Simulation summary

Task: estimate the RPBE//rev-vdW-DF2 result for SiH2Cl(ads) → SiH2(ads) + Cl(ads) on hexagonal MoSi2(10-11) (Si termination) (remark: a pose with a barely broken bond is lower; the path may rise further; only an estimate, as no saddle converged).
Answer: reaction barrier measured from the adsorbed reactant 0.04 eV

Q: What does RPBE//rev-vdW-DF2 give for the reaction Ta(CH3O)(NH)* → Ta(CH3O)N* + H* on N-terminated ε-TaN(10-11)?
A: The reaction barrier measured from the adsorbed reactant is 0.91 eV.